Relaxed structures from a DFT study of SiHCl3 adsorbed on Si-terminated NiSi2(111) precovered with 8.7 Cl per nm²

They can include metastable forms and reference structures, such as a clean host or a free molecule. Learned potentials proposed many of the starting structures, and made any amorphous part.

A slab (Cl13HNi36Si73), relaxed in rev-vdW-DF2 with the first 54 atoms held:
123
Lattice="11.5344 0 0 -5.7672 9.9891 0 0 0 32.5" pbc="T T F"
Si 0 2.22 6
Si 3.845 2.22 6
Si 7.69 2.22 6
Si -1.922 5.55 6
Si 1.922 5.55 6
Si 5.767 5.55 6
Si -3.845 8.879 6
Si 0 8.879 6
Si 3.845 8.879 6
Ni 1.922 1.11 6.785
Ni 5.767 1.11 6.785
Ni 9.612 1.11 6.785
Ni 0 4.44 6.785
Ni 3.845 4.44 6.785
Ni 7.69 4.44 6.785
Ni -1.922 7.769 6.785
Ni 1.922 7.769 6.785
Ni 5.767 7.769 6.785
Si 0 0 7.57
Si 3.845 0 7.57
Si 7.69 0 7.57
Si -1.922 3.33 7.57
Si 1.922 3.33 7.57
Si 5.767 3.33 7.57
Si -3.845 6.659 7.57
Si 0 6.659 7.57
Si 3.845 6.659 7.57
Si 1.922 1.11 9.139
Si 5.767 1.11 9.139
Si 9.612 1.11 9.139
Si 0 4.44 9.139
Si 3.845 4.44 9.139
Si 7.69 4.44 9.139
Si -1.922 7.769 9.139
Si 1.922 7.769 9.139
Si 5.767 7.769 9.139
Ni 0 0 9.924
Ni 3.845 0 9.924
Ni 7.69 0 9.924
Ni -1.922 3.33 9.924
Ni 1.922 3.33 9.924
Ni 5.767 3.33 9.924
Ni -3.845 6.659 9.924
Ni 0 6.659 9.924
Ni 3.845 6.659 9.924
Si 0 2.22 10.709
Si 3.845 2.22 10.709
Si 7.69 2.22 10.709
Si -1.922 5.55 10.709
Si 1.922 5.55 10.709
Si 5.767 5.55 10.709
Si -3.845 8.879 10.709
Si 0 8.879 10.709
Si 3.845 8.879 10.709
Si -1.894 3.307 12.292
Si 1.947 3.311 12.315
Si 5.788 3.307 12.292
Si -3.821 6.643 12.3
Si 0.029 6.653 12.297
Si 3.868 6.65 12.295
Si -5.745 9.962 12.299
Si -1.894 9.963 12.301
Si 1.946 9.975 12.278
Ni 0.016 2.183 13.044
Ni 3.88 2.182 13.044
Ni 7.716 2.205 12.99
Ni -1.895 5.535 13.033
Ni 5.792 5.534 13.033
Ni -3.818 8.851 13.035
Ni 0.042 8.869 13.04
Ni 3.856 8.867 13.035
Ni 1.948 5.559 13.061
Si 1.948 1.077 13.832
Si 0.021 4.412 13.784
Si 3.875 4.411 13.787
Si 7.716 4.412 13.828
Si -1.878 7.763 13.821
Si 5.773 7.763 13.822
Si 5.814 1.086 13.889
Si 9.62 1.084 13.887
Si 1.952 7.771 13.923
Si 7.731 2.208 15.363
Si 0.012 2.124 15.525
Si 3.919 2.126 15.528
Si -1.891 5.486 15.49
Si 1.967 5.46 15.526
Si 5.823 5.486 15.489
Si -3.8 8.814 15.522
Si 0.08 8.857 15.493
Si 3.85 8.855 15.487
Ni 0.035 4.343 16.014
Ni 3.901 4.344 16.017
Ni 1.966 1.034 16.078
Ni 7.733 4.381 16.092
Ni -1.866 7.724 16.056
Ni 5.799 7.724 16.056
Ni 5.887 1.083 16.178
Ni 9.581 1.081 16.175
Ni 1.969 7.632 16.201
Si 1.966 3.246 16.915
Si -0.03 6.52 16.91
Si 3.968 6.518 16.92
Si -1.883 3.297 16.994
Si 5.813 3.301 17.001
Si -3.803 6.608 16.965
Si -1.85 9.936 16.989
Si 5.779 9.934 16.99
Si 7.734 0.672 17.589
Cl 1.966 8.62 18.265
Cl 1.965 3.313 18.982
Cl -1.553 3.504 19.024
Cl 5.49 3.507 19.033
Cl -0.126 6.435 18.976
Cl 4.062 6.438 18.986
Cl -3.799 6.659 19.035
Cl -1.851 9.914 19.064
Cl 5.78 9.914 19.065
Cl 7.736 1.347 19.554
Cl 0.293 8.683 21.876
Cl 3.63 8.683 21.883
Cl 1.962 5.793 22.004
Si 1.96 7.749 22.603
H 1.957 7.81 24.077

A slab (Cl13HNi36Si73), relaxed in rev-vdW-DF2 with the first 54 atoms held:
123
Lattice="11.5344 0 0 -5.7672 9.9891 0 0 0 32.5" pbc="T T F"
Si 0 2.22 6
Si 3.845 2.22 6
Si 7.69 2.22 6
Si -1.922 5.55 6
Si 1.922 5.55 6
Si 5.767 5.55 6
Si -3.845 8.879 6
Si 0 8.879 6
Si 3.845 8.879 6
Ni 1.922 1.11 6.785
Ni 5.767 1.11 6.785
Ni 9.612 1.11 6.785
Ni 0 4.44 6.785
Ni 3.845 4.44 6.785
Ni 7.69 4.44 6.785
Ni -1.922 7.769 6.785
Ni 1.922 7.769 6.785
Ni 5.767 7.769 6.785
Si 0 0 7.57
Si 3.845 0 7.57
Si 7.69 0 7.57
Si -1.922 3.33 7.57
Si 1.922 3.33 7.57
Si 5.767 3.33 7.57
Si -3.845 6.659 7.57
Si 0 6.659 7.57
Si 3.845 6.659 7.57
Si 1.922 1.11 9.139
Si 5.767 1.11 9.139
Si 9.612 1.11 9.139
Si 0 4.44 9.139
Si 3.845 4.44 9.139
Si 7.69 4.44 9.139
Si -1.922 7.769 9.139
Si 1.922 7.769 9.139
Si 5.767 7.769 9.139
Ni 0 0 9.924
Ni 3.845 0 9.924
Ni 7.69 0 9.924
Ni -1.922 3.33 9.924
Ni 1.922 3.33 9.924
Ni 5.767 3.33 9.924
Ni -3.845 6.659 9.924
Ni 0 6.659 9.924
Ni 3.845 6.659 9.924
Si 0 2.22 10.709
Si 3.845 2.22 10.709
Si 7.69 2.22 10.709
Si -1.922 5.55 10.709
Si 1.922 5.55 10.709
Si 5.767 5.55 10.709
Si -3.845 8.879 10.709
Si 0 8.879 10.709
Si 3.845 8.879 10.709
Si -1.893 3.318 12.289
Si 1.962 3.311 12.299
Si 5.799 3.312 12.278
Si -3.825 6.644 12.3
Si 0.033 6.641 12.315
Si 3.881 6.635 12.299
Si -5.738 9.973 12.299
Si -1.899 9.98 12.3
Si 1.947 9.97 12.289
Ni 0.037 2.201 13.031
Ni 3.893 2.21 13.04
Ni 7.725 2.2 12.989
Ni -1.911 5.533 13.041
Ni 5.8 5.513 13.04
Ni -3.821 8.866 13.038
Ni 0.02 8.878 13.041
Ni 3.879 8.857 13.031
Ni 1.981 5.516 13.065
Si 1.974 1.104 13.823
Si 9.638 1.095 13.827
Si 0.02 4.424 13.79
Si 5.798 7.728 13.824
Si -1.903 7.758 13.833
Si 1.947 7.76 13.791
Si 5.806 1.11 13.89
Si 3.899 4.409 13.929
Si 7.71 4.407 13.89
Si 7.759 2.181 15.356
Si 0.021 2.199 15.486
Si 3.922 2.221 15.495
Si -1.937 5.524 15.519
Si 1.925 5.549 15.532
Si 5.806 5.483 15.494
Si -3.822 8.867 15.527
Si 0.015 8.906 15.52
Si 3.874 8.872 15.486
Ni -0.006 4.433 16.022
Ni 1.926 7.779 16.022
Ni 1.971 1.1 16.059
Ni 9.643 1.093 16.092
Ni 5.801 7.733 16.059
Ni -1.905 7.76 16.079
Ni 5.865 1.142 16.178
Ni 7.711 4.341 16.177
Ni 3.807 4.463 16.208
Si 1.839 3.29 16.933
Si 0.009 6.655 16.924
Si 3.838 6.753 16.934
Si 3.896 0.009 16.991
Si -1.869 3.296 17
Si 7.708 6.612 16.991
Si -5.733 9.97 16.956
Si 1.98 9.961 17.001
Si 6.434 2.946 17.594
Cl 4.667 3.966 18.268
Cl 1.727 3.239 19.002
Cl -1.524 3.486 19.031
Cl 0.062 6.625 18.99
Cl 3.827 6.876 19.003
Cl 1.987 9.568 19.032
Cl -5.654 9.925 19.023
Cl 3.874 0.028 19.064
Cl 7.681 6.621 19.064
Cl 7.009 2.614 19.567
H 9.356 1.254 20.929
Si 10.009 0.902 22.201
Cl 0.318 1.789 22.293
Cl 4.46 8.859 22.318
Cl 8.861 1.556 23.761

A slab (Cl13HNi36Si73), relaxed in rev-vdW-DF2 with the first 54 atoms held:
123
Lattice="11.5344 0 0 -5.7672 9.9891 0 0 0 32.5" pbc="T T F"
Si 0 2.22 6
Si 3.845 2.22 6
Si 7.69 2.22 6
Si -1.922 5.55 6
Si 1.922 5.55 6
Si 5.767 5.55 6
Si -3.845 8.879 6
Si 0 8.879 6
Si 3.845 8.879 6
Ni 1.922 1.11 6.785
Ni 5.767 1.11 6.785
Ni 9.612 1.11 6.785
Ni 0 4.44 6.785
Ni 3.845 4.44 6.785
Ni 7.69 4.44 6.785
Ni -1.922 7.769 6.785
Ni 1.922 7.769 6.785
Ni 5.767 7.769 6.785
Si 0 0 7.57
Si 3.845 0 7.57
Si 7.69 0 7.57
Si -1.922 3.33 7.57
Si 1.922 3.33 7.57
Si 5.767 3.33 7.57
Si -3.845 6.659 7.57
Si 0 6.659 7.57
Si 3.845 6.659 7.57
Si 1.922 1.11 9.139
Si 5.767 1.11 9.139
Si 9.612 1.11 9.139
Si 0 4.44 9.139
Si 3.845 4.44 9.139
Si 7.69 4.44 9.139
Si -1.922 7.769 9.139
Si 1.922 7.769 9.139
Si 5.767 7.769 9.139
Ni 0 0 9.924
Ni 3.845 0 9.924
Ni 7.69 0 9.924
Ni -1.922 3.33 9.924
Ni 1.922 3.33 9.924
Ni 5.767 3.33 9.924
Ni -3.845 6.659 9.924
Ni 0 6.659 9.924
Ni 3.845 6.659 9.924
Si 0 2.22 10.709
Si 3.845 2.22 10.709
Si 7.69 2.22 10.709
Si -1.922 5.55 10.709
Si 1.922 5.55 10.709
Si 5.767 5.55 10.709
Si -3.845 8.879 10.709
Si 0 8.879 10.709
Si 3.845 8.879 10.709
Si -1.888 3.316 12.291
Si 1.957 3.324 12.299
Si 5.793 3.318 12.299
Si 0.024 6.645 12.278
Si 3.864 6.643 12.296
Si -3.815 6.653 12.292
Si -5.738 9.977 12.315
Si -1.887 9.978 12.301
Si 1.942 9.967 12.297
Ni 0.04 2.225 13.044
Ni 3.882 2.212 13.035
Ni 7.715 2.203 13.033
Ni -1.897 5.534 12.99
Ni 1.938 5.545 13.035
Ni 5.792 5.535 13.033
Ni 0.029 8.848 13.041
Ni -3.796 8.868 13.045
Ni 3.849 8.852 13.06
Si 1.964 1.105 13.834
Si 5.793 1.075 13.817
Si 9.647 1.106 13.78
Si 3.853 4.439 13.825
Si 7.726 4.432 13.828
Si 5.807 7.757 13.79
Si 0.026 4.446 13.889
Si -1.88 7.74 13.89
Si 1.935 7.741 13.921
Si -1.893 5.519 15.364
Si 3.922 2.215 15.522
Si 7.76 2.225 15.488
Si 0.09 2.257 15.527
Si 5.848 5.533 15.489
Si 1.946 5.555 15.487
Si 0.057 8.819 15.491
Si -3.728 8.862 15.529
Si 3.945 8.882 15.525
Ni 9.714 1.128 16.01
Ni 5.877 7.767 16.021
Ni 2.011 1.11 16.081
Ni 5.833 1.083 16.051
Ni 3.899 4.435 16.061
Ni 7.761 4.431 16.092
Ni 0.008 4.481 16.177
Ni -1.841 7.678 16.179
Ni 2.065 7.794 16.198
Si 0.094 0.003 16.916
Si 7.795 0.091 16.891
Si 4.029 6.622 16.931
Si -1.876 3.311 16.994
Si 1.976 3.348 16.996
Si 5.832 3.319 16.965
Si -3.798 6.632 17.004
Si -1.839 9.953 16.99
Si -0.559 6.285 17.59
Cl 1.204 7.312 18.262
Cl 7.82 0.229 18.953
Cl 9.636 2.924 19.024
Cl 5.795 3.28 19.035
Cl 4.136 6.588 19.001
Cl 7.398 6.804 19.037
Cl -5.736 9.966 18.982
Cl 1.991 3.364 19.07
Cl -1.8 9.962 19.064
Cl -1.136 5.944 19.561
Cl 0.448 8.478 21.854
Cl 3.757 8.875 22.029
Cl 7.514 1.542 22.264
Si 1.955 9.548 22.726
H 1.899 9.379 24.19

A slab (Cl13HNi36Si73), relaxed in rev-vdW-DF2 with the first 54 atoms held:
123
Lattice="11.5344 0 0 -5.7672 9.9891 0 0 0 32.5" pbc="T T F"
Si 0 2.22 6
Si 3.845 2.22 6
Si 7.69 2.22 6
Si -1.922 5.55 6
Si 1.922 5.55 6
Si 5.767 5.55 6
Si -3.845 8.879 6
Si 0 8.879 6
Si 3.845 8.879 6
Ni 1.922 1.11 6.785
Ni 5.767 1.11 6.785
Ni 9.612 1.11 6.785
Ni 0 4.44 6.785
Ni 3.845 4.44 6.785
Ni 7.69 4.44 6.785
Ni -1.922 7.769 6.785
Ni 1.922 7.769 6.785
Ni 5.767 7.769 6.785
Si 0 0 7.57
Si 3.845 0 7.57
Si 7.69 0 7.57
Si -1.922 3.33 7.57
Si 1.922 3.33 7.57
Si 5.767 3.33 7.57
Si -3.845 6.659 7.57
Si 0 6.659 7.57
Si 3.845 6.659 7.57
Si 1.922 1.11 9.139
Si 5.767 1.11 9.139
Si 9.612 1.11 9.139
Si 0 4.44 9.139
Si 3.845 4.44 9.139
Si 7.69 4.44 9.139
Si -1.922 7.769 9.139
Si 1.922 7.769 9.139
Si 5.767 7.769 9.139
Ni 0 0 9.924
Ni 3.845 0 9.924
Ni 7.69 0 9.924
Ni -1.922 3.33 9.924
Ni 1.922 3.33 9.924
Ni 5.767 3.33 9.924
Ni -3.845 6.659 9.924
Ni 0 6.659 9.924
Ni 3.845 6.659 9.924
Si 0 2.22 10.709
Si 3.845 2.22 10.709
Si 7.69 2.22 10.709
Si -1.922 5.55 10.709
Si 1.922 5.55 10.709
Si 5.767 5.55 10.709
Si -3.845 8.879 10.709
Si 0 8.879 10.709
Si 3.845 8.879 10.709
Si -1.888 3.317 12.291
Si 1.957 3.324 12.299
Si 5.793 3.318 12.299
Si 0.024 6.646 12.278
Si 3.864 6.644 12.296
Si -3.815 6.654 12.292
Si -5.738 9.977 12.315
Si -1.887 9.978 12.301
Si 1.942 9.967 12.297
Ni 0.04 2.225 13.044
Ni 3.882 2.212 13.034
Ni 7.715 2.203 13.033
Ni -1.897 5.534 12.99
Ni 1.938 5.545 13.035
Ni 5.792 5.536 13.033
Ni 0.029 8.848 13.041
Ni -3.796 8.868 13.045
Ni 3.849 8.852 13.06
Si 1.964 1.105 13.834
Si 5.793 1.076 13.816
Si 9.647 1.106 13.78
Si 3.853 4.439 13.825
Si 7.726 4.432 13.828
Si 5.807 7.757 13.79
Si 0.026 4.446 13.889
Si -1.88 7.74 13.89
Si 1.935 7.742 13.921
Si -1.892 5.519 15.363
Si 3.922 2.216 15.522
Si 7.76 2.226 15.488
Si 0.091 2.258 15.527
Si 5.848 5.534 15.49
Si 1.946 5.556 15.487
Si 0.057 8.821 15.491
Si -3.728 8.863 15.529
Si 3.946 8.883 15.525
Ni 9.714 1.129 16.01
Ni 5.877 7.768 16.021
Ni 2.011 1.111 16.08
Ni 5.833 1.084 16.051
Ni 3.899 4.437 16.061
Ni 7.761 4.432 16.092
Ni 0.009 4.481 16.177
Ni -1.841 7.679 16.179
Ni 2.065 7.795 16.198
Si 0.094 0.004 16.916
Si 7.795 0.092 16.891
Si 4.029 6.623 16.931
Si -1.876 3.312 16.994
Si 1.977 3.349 16.996
Si 5.832 3.32 16.965
Si -3.798 6.633 17.003
Si -1.839 9.954 16.99
Si -0.559 6.286 17.589
Cl 1.204 7.313 18.262
Cl 7.82 0.23 18.953
Cl 9.635 2.925 19.024
Cl 5.795 3.282 19.035
Cl 4.136 6.592 19.002
Cl 7.398 6.805 19.037
Cl -5.734 9.969 18.982
Cl 1.992 3.365 19.07
Cl -1.799 9.962 19.064
Cl -1.136 5.945 19.561
Cl 0.477 8.452 21.85
Cl 3.776 8.924 22.029
Cl 7.472 1.544 22.261
Si 1.958 9.556 22.724
H 1.905 9.386 24.188

A slab (Cl13HNi36Si73), relaxed in rev-vdW-DF2 with the first 54 atoms held:
123
Lattice="11.5344 0 0 -5.7672 9.9891 0 0 0 32.5" pbc="T T F"
Si 0 2.22 6
Si 3.845 2.22 6
Si 7.69 2.22 6
Si -1.922 5.55 6
Si 1.922 5.55 6
Si 5.767 5.55 6
Si -3.845 8.879 6
Si 0 8.879 6
Si 3.845 8.879 6
Ni 1.922 1.11 6.785
Ni 5.767 1.11 6.785
Ni 9.612 1.11 6.785
Ni 0 4.44 6.785
Ni 3.845 4.44 6.785
Ni 7.69 4.44 6.785
Ni -1.922 7.769 6.785
Ni 1.922 7.769 6.785
Ni 5.767 7.769 6.785
Si 0 0 7.57
Si 3.845 0 7.57
Si 7.69 0 7.57
Si -1.922 3.33 7.57
Si 1.922 3.33 7.57
Si 5.767 3.33 7.57
Si -3.845 6.659 7.57
Si 0 6.659 7.57
Si 3.845 6.659 7.57
Si 1.922 1.11 9.139
Si 5.767 1.11 9.139
Si 9.612 1.11 9.139
Si 0 4.44 9.139
Si 3.845 4.44 9.139
Si 7.69 4.44 9.139
Si -1.922 7.769 9.139
Si 1.922 7.769 9.139
Si 5.767 7.769 9.139
Ni 0 0 9.924
Ni 3.845 0 9.924
Ni 7.69 0 9.924
Ni -1.922 3.33 9.924
Ni 1.922 3.33 9.924
Ni 5.767 3.33 9.924
Ni -3.845 6.659 9.924
Ni 0 6.659 9.924
Ni 3.845 6.659 9.924
Si 0 2.22 10.709
Si 3.845 2.22 10.709
Si 7.69 2.22 10.709
Si -1.922 5.55 10.709
Si 1.922 5.55 10.709
Si 5.767 5.55 10.709
Si -3.845 8.879 10.709
Si 0 8.879 10.709
Si 3.845 8.879 10.709
Si -1.894 3.306 12.292
Si 1.947 3.311 12.316
Si 5.787 3.307 12.292
Si -3.822 6.643 12.3
Si 0.029 6.653 12.297
Si 3.867 6.65 12.295
Si -5.745 9.962 12.299
Si -1.895 9.963 12.301
Si 1.946 9.975 12.277
Ni 0.016 2.183 13.044
Ni 3.879 2.182 13.044
Ni 7.715 2.205 12.989
Ni -1.894 5.535 13.032
Ni 5.791 5.534 13.033
Ni -3.819 8.851 13.036
Ni 0.042 8.869 13.041
Ni 3.855 8.867 13.035
Ni 1.948 5.559 13.06
Si 1.948 1.077 13.835
Si 0.022 4.412 13.784
Si 3.874 4.411 13.79
Si 7.715 4.412 13.824
Si -1.878 7.764 13.82
Si 5.771 7.763 13.822
Si 5.813 1.086 13.89
Si 9.619 1.084 13.886
Si 1.951 7.771 13.925
Si 7.729 2.208 15.362
Si 0.013 2.124 15.526
Si 3.917 2.126 15.53
Si -1.889 5.487 15.488
Si 1.968 5.461 15.527
Si 5.82 5.486 15.488
Si -3.802 8.814 15.523
Si 0.079 8.858 15.494
Si 3.848 8.855 15.486
Ni 0.036 4.344 16.015
Ni 3.9 4.345 16.021
Ni 1.966 1.033 16.081
Ni 7.733 4.381 16.085
Ni -1.865 7.724 16.055
Ni 5.794 7.724 16.055
Ni 5.886 1.084 16.179
Ni 9.579 1.081 16.173
Ni 1.968 7.631 16.203
Si 1.966 3.246 16.919
Si -0.03 6.519 16.916
Si 3.968 6.517 16.931
Si -1.884 3.297 16.982
Si 5.814 3.303 17
Si -3.806 6.608 16.953
Si -1.85 9.935 16.993
Si 5.777 9.933 16.993
Si 7.734 0.676 17.592
Cl 1.965 8.623 18.263
Cl 1.966 3.308 18.987
Cl -1.556 3.501 19.013
Cl 5.505 3.515 19.033
Cl -0.13 6.444 18.987
Cl 4.058 6.442 19.001
Cl -3.806 6.662 19.018
Cl -1.842 9.901 19.067
Cl 5.774 9.909 19.066
Cl 7.739 1.342 19.562
H -0.842 4.74 21.747
Cl 7.822 4.459 22.008
Cl -2.032 7.343 22.16
Si -1.94 5.334 22.534
Cl -1.596 5.028 24.524
